At the r2SCAN meta-GGA level, Nb3MoCo2Ni2Si4 (Pm, monoclinic) shows a mean atomic volume of 13.1 Å³ per atom.